Q: What does r2SCAN+rVV10 give for a neutral Sc vacancy defect in tetragonal BiScSe (space group #129)?
A: The vacancy-induced change in total magnetic moment is 0.00 μB.